First-principles data

With PBEsol+D3(BJ), we obtain for tetragonal potassium carbide (KC) (I4_1/acd, No. 142) a calculated smallest direct gap of 3.224 eV.

With DFT-PBE, we obtain for orthorhombic NiCu intermetallic (Cmmm, No. 65) a lattice constant a of 2.614 Å, a lattice constant b of 4.163 Å, a lattice constant c of 4.179 Å, a density of 8.929 g/cm³, a mean distance to the nearest neighbour of 2.458 Å and a shortest distance from Ni to its first shell of neighbours of 2.458 Å.

Calculations on trigonal Zn2STe (P3m1, No. 156) with DFT-PBE yield a volume of 24.7 Å³/atom.

With DFT (LDA), we obtain for tetragonal Cd2CuO2Cl2 (I4/mmm, No. 139) (remark: without LO-TO splitting) a highest zone-center phonon frequency of 623 cm-1.

With DFT-PBEsol, we obtain for a two-dimensional structure of GeSc2Te4 an electron affinity of 4.56 eV.

With DFT-PBE, we obtain for orthorhombic SiSnO4 (Cmmm, No. 65) a volume of 10.2 Å³/atom.

With DFT (LDA), we obtain for a two-dimensional structure of BiSb3S6 (remark: doubtful: the cells may differ in a second way, such as a distortion that only some of them made, so their differences needn't come from the stated change) a calculated band gap of 1.43 eV.

Calculations on monoclinic scandium aluminum oxide (ScAlO3) (C2/m, No. 12) (ε_biax = +1.6% in the (001) plane, all other strains zero) with DFT-PBEsol yield an energy relative to the unstrained cell of 6.425 meV/atom and a mean in-plane stress, positive in tension of 5.948 GPa.

With HSE06@PBE, we obtain for orthorhombic HfSi2O6 (C222, No. 21) a calculated band gap of 6.64 eV.

With DFT-PBE, we obtain for tetragonal strontium lead titanium oxide (SrPbTi2O6) (I4mm, No. 107) (uniaxially strained by +1.5% along [100]) an energy relative to the unstrained cell of 0.878 meV/atom and a uniaxial stress, positive in tension of 1.562 GPa.

Calculations on a sheet of YTe2I2 with BLYP yield an ionization energy of 5.35 eV.

With PET-MAD-S 1.6+D3(BJ) (machine-learned potential), we obtain for hexagonal tungsten molybdenum selenide (WMoSe4) (P-6m2, No. 187) (under biaxial strain of -1.2% in the (0001) plane) an energy relative to the unstrained cell of 3.925 meV/atom and a mean in-plane stress, positive in tension of -2.569 GPa.